First-principles data

crystal, symmetry, theory, elastic constant C44 [GPa], Poisson's ratio (Hill average), longitudinal speed of sound in a polycrystal [km/s], transverse speed of sound in a polycrystal [km/s], elastic Debye temperature [K]
intermetallic Mn2FeAl3, "P4/mmm, tetragonal", SevenNet-0 (machine-learned potential), 104.7, 0.314, 6.499, 3.385, 488.6
intermetallic Mo4Pt, "R-3m, rhombohedral", PET-OMat-S (machine-learned potential), 76.38, 0.339, 5.401, 2.667, 355.0